Calculated properties

ZnInGaO4 (R3m), substitutional B on the O site (B_O), ordered model, (3 Ga + 1 Zn)-coordinated O site, charge +3, B relaxed off the site, like an interstitial beside a vacancy by r2SCAN meta-GGA (remark: its structure depends on the supercell's size) → minimum principal value of the onsite force-constant tensor Φii of the boron atom 16.4 eV/Å², intermediate principal value of the onsite force-constant tensor Φii of the boron atom 40.2 eV/Å², on-site force constant of B along the stiffest direction 41.3 eV/Å²